DFT results

the Ir(CH<sub>2</sub>CHCH<sub>2</sub>)(CO)<sub>3</sub>* + H* → Ir(CO)<sub>3</sub>* + CH<sub>3</sub>CHCH<sub>2</sub>* step on the (100) surface of Ir was studied in RPBE//rev-vdW-DF2 (remark: this method puts whole depositions too far uphill), where its energy change of the surface reaction, each species adsorbed on its own equals -0.23 eV.